Task: estimate the a learned potential, on a structure that it relaxed and DFT didn't result for CaZrN₂ (space group R3̄m) (partner: Al(111)).
Answer: ML force field W_adh for the interface with Al(111) (MLFF-optimised structure, not re-optimised by DFT) 1.28 J/m2